DFT results

1. Sn3Si5 [P-43m]: B3LYP calculated smallest direct gap 1.807 eV